Na2Si2O5 in Pbcn was studied in r²SCAN, where its total magnetic moment per atom equals 0.0 μB/atom.

Within r²SCAN, the (100) surface of AgNSc3 in Pm-3m, No. 221 is found to have a surface energy of 1.3 J/m^2.

Ag16CdGe8Mg7O32 in I-4, No. 82 was studied in r²SCAN, where its calculated density equals 5.79 g/cc, its energy relative to competing phases equals 47 meV atom⁻¹ and its cohesion energy equals 4.23 eV per atom.

Within r²SCAN, the (110) surface of VRh2Be in Fm-3m is found to have a surface energy of 2.1 J/m^2.

cadmium tin phosphide chalcopyrite was studied in r²SCAN+rVV10, where its calculated density equals 4.83 g/cc, its energy relative to competing phases equals -31 meV atom⁻¹ and its cohesion energy equals 3.13 eV per atom. Measurements on it find a density of 4.85 g/cm³ (chalcopyrite, 298 K, X-ray).

The (100) surface of luzonite-type Ga3InP4 in P-43m, No. 215 was studied in r²SCAN+rVV10, where its surface energy equals 1.2 J/m^2.

AuCu6Ge in P-6m2, No. 187 was studied in r²SCAN, where its theoretical bandgap equals 0.0 eV.

Within HSE, AlCu2InS3Se in P1, No. 1 is found to have a volume per atom of 21 Å3/atom.

Fe7Re2 in P-3m1, No. 164 was studied in r²SCAN, where its calculated density equals 11.27 g/cc, its energy relative to competing phases equals 21 meV atom⁻¹, its cohesion energy equals 5.28 eV per atom and its DOS(EF) equals 0.40 per eV per atom.

PuIrGe2 in Immm was studied in r²SCAN, where its formation enthalpy equals -0.7 eV per atom.

Ge3Ni2Y3 in Cmcm, No. 63 was studied in r²SCAN, where its volume per atom equals 19 Å3/atom.

Within r²SCAN, Mg3Cd in P63/mmc is found to have a theoretical bandgap of 0.0 eV.

Within HSE06, as a correction to r²SCAN+rVV10, the (100) surface of BaBr8K6 in Fm-3m, No. 225 is found to have a HSE06 depth of the valence band maximum below the vacuum level of 6.99 eV and a HSE06 electron affinity of 1.23 eV.

As4CdIn4Se in R3m, No. 160 was studied in r²SCAN, where its volume per atom equals 29 Å3/atom.

A single gallium impurity atom in GaLa28Pd11 in Cm, No. 8 was studied in r²SCAN, where its dopant heat of solution ΔH_sol equals -1.30 eV, its E_sol(dopant) at the solubility limit equals 0.20 eV, its dopant relaxation volume equals 6.8 Å3 and its binding energy of the impurity-vacancy pair equals 0.02 eV.

Within r²SCAN, NaLaFeH6 in F-43m is found to have a clamped-ion permittivity ε∞ computed with the r2SCAN functional of 4.98.

Fe3Mn13 in Amm2, No. 38 was studied in r²SCAN, where its total magnetic moment per atom equals 0.4 μB/atom.

The (114) surface of Te5O4F22 in I41/a was studied in r²SCAN+rVV10, where its surface energy equals 0.1 J/m^2.

Within r²SCAN+rVV10, the (121) surface of Tl5Nb2S4Br9 in Immm is found to have a surface energy of 0.3 J/m^2.

BiIO3Te in P21/c, No. 14 was studied in HSE06+D3, where its total magnetic moment per atom equals 0.0 μB/atom.

lead metagermanate in R-3, No. 148 was studied in r²SCAN, averaged at 300 K, over all directions, where its mean hole effective mass mh* equals 2.76 m_0.

Within r²SCAN+rVV10, the (110) surface of digallium pentatelluride in I4/m, No. 87 is found to have a surface energy of 0.3 J/m^2.

The (311) surface of OsReTi2 in Fm-3m, No. 225 was studied in r²SCAN+rVV10, where its surface energy equals 3.6 J/m^2.

Within r²SCAN, Mn3Ni5 in P4/mmm, No. 123 is found to have a B0 of 169 GPa.

strontium dialuminate in C2/c, No. 15 was studied in HSE, where its theoretical bandgap equals 5.5 eV. In experiments on SrAl4O7 (C2/c), the optical gap is 5.11 eV (powder, doped with 15% Dy3+, combustion synthesis, UV absorption).

Within HSE06, as a correction to r²SCAN, the (20-1) surface of Ga4TiO8 in C2/m is found to have a HSE06 electron affinity of 5.59 eV and a HSE06 depth of the valence band maximum below the vacuum level of 9.86 eV.

CsDySe3Zn in Cmcm, No. 63 was studied in the study of doping limits (r²SCAN, against HSE06's band edges), where its n-type pinning energy below the CBM equals 0.58 eV, its Fermi-level limit for hole doping, measured upward from the top of the valence band equals -0.23 eV and its max(n-type doping limit below CBM, p-type doping limit above VBM) equals 0.58 eV.

Within HSE, Al2Mg2S5 in P-3m1, No. 164 is found to have a theoretical lowest direct bandgap of 3.16 eV.

Within r²SCAN, βII-lithium manganese orthosilicate is found to have a total magnetic moment per atom of 0.0 μB/atom.

hexagonal pentatitanium trisilicide was studied in r²SCAN, where its elongation of the equilibrium crystal habit equals 1, its Wulff shape flatness equals 1.154, its area fraction of the dominant facet family in the Wulff shape equals 33 %, its area-weighted mean surface energy from the Wulff construction equals 2.27 J/m^2, its formation energy ΔEf for a 5 nm crystallite equals -0.533 eV per atom and its Wulff shape sphericity Ψ equals 0.97.

The (112) surface of Hf3O8Ti in I-42m, No. 121 was studied in r²SCAN, where its surface energy equals 1.5 J/m^2.

O5Ti4 in I4/m, No. 87 was studied in r²SCAN, where its formation enthalpy equals -2.9 eV per atom.